crystal & symmetry & method & remark & energy of mixing from CsRbBr2F2 and KRbBr2F2 in the I4mm structure [meV/atom] \\
\hline
ordered Cs0.25K0.25Rb0.5BrF & Amm2, #38 & GAM & doubtful: it includes the strain energy of another functional's geometry & 6.506 \\